First-principles data

Sn2FeNbO6 (tin iron niobium oxide) [P4/mmm], at 1.5 gigapascals by WC (remark: doubtful) -> volume per atom 12.2 Å³/atom
SiC [P6_3/mmc] by r2SCAN (remark: doubtful: it includes the strain energy of another functional's geometry) -> energy per atom referenced to the Cm structure -26.33 meV atom⁻¹
Ga3AlAs4 [P3m1], -1.5% uniaxial strain along [0001] by MACE-MPA-0+D3(BJ) (machine-learned potential) -> energy relative to the unstrained structure 2.333 meV atom⁻¹, uniaxial stress (+ tensile, − compressive) -2.179 GPa
Sc2GaIn3N6 (scandium gallium indium nitride) [Cm] by PBEsol (remark: doubtful) -> mh* (harmonic average over directions) 0.504 m_e